Relaxed structures from a DFT study of Cu on Ga's site at the Ga core of the Lomer edge dislocation in GaP (F-43m)

They can include metastable forms and reference structures, such as a clean host or a free molecule. Learned potentials proposed many of the starting structures, and made any amorphous part.

The defect in the dipole's cell (CuGa279P280, charge -1, net moment 1 μB), relaxed in r2SCAN:
560
Lattice="19.1433 -19.3605 -1.9294 19.1434 19.3605 1.9258 0 0 15.4207" pbc="T T T"
Ga 19.174 -17.302 -0.002
P 17.368 -15.87 -0.003
P 21.188 -15.922 -0.003
Ga 19.654 -11.771 -0.004
Ga 23.492 -11.807 -0.004
Ga 15.908 -11.67 -0.003
Ga 12.147 -11.506 -0.002
P 25.489 -10.455 -0.003
P 21.592 -10.388 -0.004
P 10.208 -10.256 -0.002
P 14.078 -10.261 -0.003
P 17.819 -10.336 -0.005
Ga 8.293 -6.424 0.006
Ga 12.121 -6.415 0.004
Ga 15.86 -6.304 -0.003
Ga 19.58 -6.216 -0.004
Ga 23.441 -6.206 -0.003
Ga 27.375 -6.126 -0.003
Ga 31.324 -6.126 -0.003
P 10.201 -5.178 0.013
P 6.464 -5.025 -0.001
P 13.948 -5.017 -0.004
P 17.647 -4.835 -0.006
P 21.46 -4.825 -0.003
P 25.35 -4.77 -0.003
P 33.35 -4.77 -0.003
P 29.35 -4.656 -0.003
Ga 9.015 -1.183 0.01
Ga 11.435 -1.211 0
Ga 5.341 -0.789 -0.002
Ga 15.076 -0.79 -0.008
Ga 1.48 -0.713 -0.001
Ga 18.933 -0.712 -0.004
Ga 22.823 -0.67 -0.003
Ga 35.878 -0.669 -0.004
Ga 26.778 -0.576 -0.003
Ga 31.924 -0.576 -0.003
P 18.792 -18.649 1.926
Ga 21.398 -14.554 1.925
Ga 17.585 -14.509 1.925
P 23.406 -13.202 1.925
P 19.544 -13.14 1.925
P 15.838 -12.997 1.925
Ga 10.208 -8.966 1.927
Ga 14.069 -8.97 1.927
Ga 17.821 -8.997 1.925
Ga 21.594 -8.998 1.925
Ga 25.48 -9.024 1.925
Ga 29.35 -9.034 1.925
P 8.268 -7.715 1.932
P 12.143 -7.71 1.929
P 15.946 -7.626 1.924
P 19.686 -7.589 1.924
P 23.526 -7.611 1.925
P 27.415 -7.563 1.925
Ga 10.209 -3.883 1.928
Ga 6.583 -3.718 1.927
Ga 13.834 -3.72 1.928
Ga 17.455 -3.482 1.925
Ga 21.276 -3.45 1.925
Ga 25.217 -3.372 1.925
Ga 33.483 -3.372 1.925
Ga 29.35 -3.224 1.925
P 8.453 -2.429 1.929
P 11.964 -2.431 1.938
P 4.925 -2.127 1.926
P 15.491 -2.127 1.924
P 19.278 -2.064 1.925
P 23.139 -2.033 1.925
P 35.562 -2.033 1.924
P 27.149 -1.928 1.925
P 31.552 -1.928 1.924
Ga 7.864 1.83 1.925
Ga 12.564 1.823 1.919
Ga 3.891 2.011 1.927
Ga 16.527 2.01 1.924
Ga 20.385 2.057 1.925
Ga 24.172 2.117 1.925
Ga 34.53 2.118 1.924
Ga 27.701 2.573 1.925
Ga 31.002 2.573 1.925
P 10.208 2.985 1.925
P 5.992 3.33 1.927
P 14.428 3.333 1.926
P 18.373 3.44 1.926
P 22.191 3.488 1.925
P 25.757 3.768 1.925
P 32.945 3.769 1.924
P 29.351 4.119 1.925
Ga 8.266 7.415 1.927
Ga 12.148 7.413 1.926
Ga 16.07 7.558 1.927
Ga 19.904 7.588 1.925
Ga 23.65 7.688 1.925
Ga 27.413 7.854 1.925
P 10.207 8.883 1.927
P 14.068 8.905 1.927
P 17.969 8.976 1.927
P 21.739 9.023 1.925
P 25.48 9.096 1.925
Ga 19.974 13.142 1.925
Ga 23.693 13.051 1.926
Ga 16.114 13.153 1.926
P 18.095 14.535 1.926
P 21.908 14.523 1.925
Ga 19.174 -17.302 3.854
P 17.368 -15.87 3.853
P 21.188 -15.921 3.853
Ga 19.656 -11.773 3.854
Ga 23.492 -11.807 3.854
Ga 15.911 -11.673 3.854
Ga 12.147 -11.508 3.854
P 25.49 -10.455 3.853
P 21.592 -10.388 3.854
P 10.207 -10.26 3.854
P 14.08 -10.266 3.854
P 17.821 -10.338 3.854
Ga 8.296 -6.418 3.855
Ga 12.119 -6.415 3.854
Ga 15.87 -6.313 3.854
Ga 19.586 -6.22 3.853
Ga 23.443 -6.207 3.853
Ga 27.375 -6.126 3.853
Ga 31.324 -6.127 3.853
P 10.206 -5.164 3.854
P 6.461 -5.027 3.855
P 13.957 -5.029 3.854
P 17.654 -4.84 3.853
P 21.464 -4.826 3.853
P 25.351 -4.77 3.853
P 33.349 -4.771 3.852
P 29.35 -4.656 3.853
Ga 9.002 -1.192 3.854
Ga 11.422 -1.194 3.855
Ga 5.334 -0.791 3.855
Ga 15.085 -0.795 3.854
Ga 1.476 -0.714 3.855
Ga 18.938 -0.715 3.853
Ga 22.824 -0.67 3.853
Ga 35.876 -0.67 3.852
Ga 26.778 -0.576 3.853
Ga 31.923 -0.576 3.852
P 7.431 0.515 3.855
P 12.989 0.516 3.854
P 3.525 0.665 3.855
P 16.891 0.666 3.853
P 20.766 0.711 3.853
P 24.654 0.783 3.853
P 34.048 0.784 3.852
P 28.231 1.292 3.853
P 30.472 1.292 3.852
Ga 10.208 4.446 3.854
Ga 6.152 4.713 3.855
Ga 14.266 4.712 3.854
Ga 18.161 4.806 3.854
Ga 21.973 4.849 3.853
Ga 25.659 5.09 3.853
Ga 33.044 5.092 3.852
Ga 29.352 5.366 3.852
P 8.247 5.971 3.854
P 12.168 5.97 3.854
P 16.154 6.161 3.854
P 20.015 6.22 3.853
P 23.72 6.361 3.852
P 27.418 6.569 3.852
P 31.285 6.57 3.851
Ga 14.076 10.336 3.854
Ga 17.966 10.366 3.854
Ga 21.737 10.363 3.853
Ga 25.487 10.386 3.856
P 16.031 11.749 3.854
P 23.612 11.733 3.853
P 12.141 11.798 3.854
P 19.873 11.773 3.853
Ga 18.28 15.91 3.854
Ga 22.102 15.88 3.853
P 20.28 17.296 3.853
P 18.794 -18.649 5.782
Ga 21.4 -14.556 5.783
Ga 17.586 -14.509 5.782
P 23.41 -13.205 5.783
P 19.546 -13.141 5.783
P 15.839 -12.997 5.783
Ga 10.208 -8.966 5.781
Ga 14.069 -8.97 5.78
Ga 17.82 -8.996 5.782
Ga 21.593 -8.997 5.781
Ga 25.48 -9.024 5.781
P 8.268 -7.715 5.778
P 12.143 -7.71 5.779
P 15.946 -7.626 5.784
P 19.686 -7.589 5.782
P 23.526 -7.611 5.781
P 27.416 -7.563 5.78
Ga 10.209 -3.883 5.781
Ga 6.583 -3.718 5.782
Ga 13.834 -3.72 5.78
Ga 17.455 -3.482 5.782
Ga 21.276 -3.45 5.781
Ga 25.217 -3.372 5.78
Ga 33.483 -3.372 5.78
Ga 29.35 -3.224 5.78
P 8.452 -2.429 5.779
P 11.964 -2.431 5.772
P 4.925 -2.127 5.784
P 15.491 -2.127 5.783
P 19.278 -2.064 5.782
P 23.139 -2.033 5.781
P 35.562 -2.033 5.78
P 27.149 -1.928 5.781
P 31.552 -1.928 5.78
Ga 7.864 1.83 5.784
Ga 12.564 1.823 5.789
Ga 3.891 2.011 5.784
Ga 16.527 2.01 5.783
Ga 20.385 2.057 5.781
Ga 24.172 2.117 5.781
Ga 34.531 2.119 5.779
Ga 27.701 2.573 5.781
Ga 31.002 2.574 5.78
P 10.208 2.985 5.783
P 5.992 3.33 5.782
P 14.428 3.333 5.782
P 18.373 3.44 5.781
P 22.191 3.489 5.781
P 25.757 3.768 5.781
P 32.945 3.769 5.78
P 29.351 4.119 5.78
Ga 8.267 7.415 5.782
Ga 12.147 7.413 5.782
Ga 16.07 7.558 5.78
Ga 19.903 7.587 5.781
Ga 23.647 7.684 5.781
Ga 27.412 7.851 5.78
P 10.207 8.883 5.782
P 14.068 8.905 5.781
P 17.969 8.976 5.78
P 21.738 9.022 5.781
P 25.476 9.09 5.781
Ga 23.69 13.049 5.781
Ga 19.972 13.141 5.782
Ga 16.113 13.153 5.782
P 18.094 14.534 5.781
P 21.906 14.522 5.781
Ga 19.178 -17.302 7.709
P 17.371 -15.871 7.709
P 21.194 -15.925 7.71
Ga 19.654 -11.771 7.71
Ga 23.492 -11.807 7.709
Ga 15.908 -11.669 7.71
Ga 12.147 -11.506 7.71
P 25.49 -10.455 7.708
P 21.591 -10.388 7.709
P 10.208 -10.256 7.711
P 14.078 -10.261 7.711
P 17.819 -10.335 7.712
Ga 8.293 -6.424 7.703
Ga 12.121 -6.415 7.704
Ga 15.86 -6.304 7.71
Ga 19.58 -6.216 7.71
Ga 23.441 -6.206 7.708
Ga 27.375 -6.126 7.708
Ga 31.324 -6.127 7.708
P 10.201 -5.178 7.696
P 6.464 -5.025 7.71
P 13.948 -5.017 7.712
P 17.647 -4.835 7.713
P 21.461 -4.825 7.709
P 25.35 -4.77 7.708
P 33.35 -4.771 7.708
P 29.35 -4.656 7.708
Ga 9.015 -1.183 7.698
Ga 11.435 -1.211 7.71
Ga 5.341 -0.788 7.712
Ga 15.076 -0.79 7.715
Ga 1.48 -0.713 7.711
Ga 18.933 -0.712 7.71
Ga 22.823 -0.67 7.709
Ga 35.878 -0.669 7.707
Ga 26.778 -0.576 7.708
Ga 31.924 -0.576 7.708
P 7.434 0.517 7.712
P 12.986 0.515 7.713
P 3.529 0.665 7.712
P 16.888 0.666 7.71
P 20.764 0.711 7.709
P 24.653 0.783 7.709
P 34.05 0.784 7.707
P 28.231 1.292 7.708
P 30.472 1.292 7.707
Ga 10.207 4.449 7.713
Ga 6.157 4.707 7.715
Ga 14.27 4.716 7.71
Ga 18.161 4.805 7.71
Ga 21.973 4.849 7.71
Ga 25.659 5.09 7.709
Ga 33.044 5.092 7.708
Ga 29.352 5.366 7.708
P 8.247 5.973 7.709
P 12.169 5.971 7.708
P 16.157 6.165 7.706
P 20.015 6.219 7.709
P 23.72 6.361 7.709
P 27.418 6.569 7.709
P 31.285 6.57 7.708
Ga 10.207 10.326 7.71
Ga 14.076 10.334 7.71
Ga 17.964 10.363 7.71
Ga 21.737 10.363 7.709
Ga 25.487 10.386 7.706
P 16.031 11.749 7.709
P 23.612 11.733 7.708
P 12.142 11.797 7.71
P 19.872 11.772 7.709
Ga 18.28 15.91 7.709
Ga 22.102 15.88 7.709
P 20.28 17.296 7.709
P 18.805 -18.651 9.636
Ga 21.4 -14.555 9.636
Ga 17.586 -14.508 9.636
P 23.409 -13.204 9.636
P 19.545 -13.141 9.637
P 15.838 -12.997 9.637
Ga 10.209 -8.96 9.637
Ga 14.064 -8.962 9.637
Ga 17.814 -8.99 9.638
Ga 21.591 -8.995 9.636
Ga 25.479 -9.024 9.636
P 8.272 -7.706 9.638
P 12.14 -7.699 9.638
P 15.94 -7.616 9.641
P 19.683 -7.587 9.637
P 23.525 -7.61 9.636
P 27.415 -7.563 9.635
Ga 10.225 -3.892 9.619
Ga 6.592 -3.712 9.639
Ga 13.776 -3.678 9.627
Ga 17.431 -3.468 9.639
Ga 21.267 -3.447 9.636
Ga 25.214 -3.371 9.636
Ga 33.484 -3.372 9.635
Ga 29.349 -3.224 9.635
P 8.47 -2.435 9.62
P 4.933 -2.124 9.641
P 15.466 -2.116 9.647
P 19.266 -2.063 9.638
P 23.134 -2.033 9.636
P 35.565 -2.032 9.635
P 27.147 -1.929 9.636
P 31.553 -1.928 9.635
Ga 7.891 1.824 9.647
Ga 3.902 2.01 9.64
Ga 16.52 2.013 9.641
Ga 20.383 2.057 9.637
Ga 24.172 2.117 9.637
Ga 34.532 2.118 9.635
Ga 27.701 2.573 9.636
Ga 31.002 2.573 9.635
P 10.211 2.989 9.634
P 6.005 3.318 9.642
P 14.429 3.337 9.629
P 18.371 3.438 9.637
P 22.19 3.488 9.637
P 25.757 3.767 9.636
P 32.946 3.768 9.635
P 29.352 4.118 9.636
Ga 8.267 7.415 9.638
Ga 12.148 7.411 9.638
Ga 16.069 7.554 9.637
Ga 19.903 7.587 9.637
Ga 23.65 7.688 9.636
Ga 27.413 7.854 9.636
P 10.208 8.882 9.637
P 14.068 8.904 9.637
P 17.968 8.973 9.637
P 21.739 9.023 9.636
P 25.48 9.096 9.636
Ga 19.973 13.142 9.637
Ga 23.693 13.051 9.636
Ga 16.114 13.153 9.637
P 18.095 14.535 9.637
P 21.907 14.523 9.638
P 11.909 -2.39 9.653
Ga 12.574 1.81 9.666
Ga 19.178 -17.302 11.563
P 17.371 -15.871 11.563
P 21.193 -15.925 11.562
Ga 19.654 -11.771 11.563
Ga 23.491 -11.807 11.563
Ga 15.907 -11.669 11.564
Ga 12.146 -11.505 11.564
P 25.489 -10.455 11.563
P 21.591 -10.388 11.563
P 10.208 -10.254 11.565
P 14.077 -10.26 11.564
P 17.818 -10.335 11.564
Ga 8.304 -6.411 11.565
Ga 12.118 -6.399 11.564
Ga 15.843 -6.286 11.564
Ga 19.575 -6.213 11.563
Ga 23.439 -6.205 11.563
Ga 27.374 -6.126 11.563
Ga 31.324 -6.126 11.563
P 10.204 -5.152 11.565
P 6.466 -5.022 11.565
P 13.935 -4.99 11.564
P 17.642 -4.831 11.564
P 21.457 -4.824 11.563
P 25.349 -4.77 11.563
P 33.35 -4.771 11.563
P 29.35 -4.656 11.563
Ga 9.142 -1.273 11.565
Cu 11.619 -1.293 11.565
Ga 5.391 -0.789 11.565
Ga 15.007 -0.755 11.564
Ga 1.496 -0.712 11.566
Ga 18.92 -0.708 11.564
Ga 22.819 -0.669 11.564
Ga 35.884 -0.669 11.562
Ga 26.777 -0.576 11.563
Ga 31.926 -0.576 11.563
P 7.53 0.474 11.565
P 12.904 0.497 11.564
P 3.56 0.657 11.566
P 16.868 0.658 11.564
P 20.759 0.709 11.564
P 24.652 0.782 11.564
P 34.054 0.783 11.562
P 28.232 1.291 11.563
P 30.473 1.291 11.563
Ga 10.205 4.444 11.565
Ga 6.156 4.709 11.565
Ga 14.268 4.705 11.564
Ga 18.161 4.805 11.564
Ga 21.974 4.85 11.564
Ga 25.659 5.091 11.564
Ga 33.044 5.092 11.563
Ga 29.352 5.367 11.563
P 8.247 5.972 11.565
P 12.169 5.967 11.565
P 16.153 6.16 11.564
P 20.015 6.219 11.564
P 23.721 6.362 11.564
P 27.418 6.57 11.564
P 31.285 6.57 11.563
Ga 10.207 10.326 11.565
Ga 14.077 10.334 11.565
Ga 17.965 10.363 11.565
Ga 21.738 10.364 11.564
Ga 25.492 10.392 11.564
P 16.031 11.748 11.565
P 23.614 11.735 11.564
P 12.142 11.797 11.565
P 19.872 11.772 11.564
Ga 18.283 15.911 11.564
Ga 22.109 15.883 11.565
P 20.285 17.297 11.565
P 18.794 -18.649 13.491
Ga 21.4 -14.556 13.489
Ga 17.586 -14.509 13.49
P 23.409 -13.206 13.489
P 19.545 -13.142 13.49
P 15.838 -12.997 13.491
Ga 10.209 -8.96 13.492
Ga 14.064 -8.962 13.491
Ga 17.814 -8.99 13.489
Ga 21.591 -8.995 13.49
Ga 25.479 -9.024 13.49
P 8.272 -7.706 13.492
P 12.14 -7.699 13.491
P 15.94 -7.616 13.487
P 19.683 -7.587 13.49
P 23.525 -7.61 13.49
P 27.415 -7.563 13.49
Ga 10.225 -3.893 13.511
Ga 6.592 -3.712 13.492
Ga 13.776 -3.678 13.502
Ga 17.431 -3.469 13.489
Ga 21.267 -3.447 13.491
Ga 25.214 -3.371 13.49
Ga 33.484 -3.372 13.49
Ga 29.349 -3.224 13.49
P 8.47 -2.435 13.509
P 11.909 -2.39 13.476
P 4.934 -2.124 13.49
P 15.466 -2.116 13.481
P 19.266 -2.063 13.49
P 23.134 -2.033 13.491
P 35.565 -2.032 13.489
P 27.147 -1.929 13.49
P 31.553 -1.928 13.49
Ga 7.891 1.824 13.483
Ga 12.574 1.81 13.463
Ga 3.902 2.01 13.491
Ga 16.52 2.013 13.486
Ga 20.383 2.057 13.49
Ga 24.172 2.117 13.491
Ga 34.532 2.118 13.489
Ga 27.701 2.573 13.49
Ga 31.003 2.573 13.49
P 10.211 2.989 13.496
P 6.005 3.318 13.488
P 14.429 3.337 13.499
P 18.371 3.437 13.491
P 22.191 3.488 13.491
P 25.758 3.768 13.491
P 32.946 3.768 13.49
P 29.352 4.119 13.49
Ga 8.267 7.415 13.492
Ga 12.148 7.411 13.491
Ga 16.069 7.554 13.492
Ga 19.904 7.587 13.491
Ga 23.65 7.688 13.491
Ga 27.414 7.854 13.491
P 10.208 8.882 13.492
P 14.068 8.904 13.492
P 17.968 8.974 13.492
P 21.739 9.023 13.491
P 25.48 9.097 13.491
Ga 19.974 13.142 13.492
Ga 23.695 13.053 13.491
Ga 16.114 13.153 13.492
P 18.095 14.535 13.492
P 21.908 14.523 13.491
P 7.435 0.516 15.418
P 12.986 0.515 15.415
P 3.529 0.664 15.42
P 16.888 0.666 15.417
P 20.764 0.71 15.418
P 24.653 0.782 15.418
P 34.05 0.784 15.417
P 28.231 1.291 15.418
P 30.472 1.292 15.418
Ga 10.207 4.449 15.416
Ga 6.157 4.707 15.415
Ga 14.27 4.716 15.419
Ga 18.161 4.805 15.418
Ga 21.974 4.85 15.418
Ga 25.659 5.091 15.418
Ga 33.044 5.092 15.417
Ga 29.352 5.367 15.418
P 8.247 5.973 15.421
P 12.169 5.971 15.421
P 16.157 6.165 15.423
P 20.016 6.219 15.419
P 23.721 6.362 15.418
P 27.418 6.57 15.418
P 31.285 6.57 15.417
Ga 10.207 10.326 15.419
Ga 14.076 10.335 15.419
Ga 17.965 10.363 15.419
Ga 21.739 10.364 15.418
Ga 25.492 10.392 15.418
P 16.031 11.749 15.42
P 23.614 11.735 15.418
P 12.141 11.797 15.42
P 19.873 11.772 15.419
Ga 18.283 15.911 15.419
Ga 22.109 15.883 15.418
P 20.285 17.297 15.418
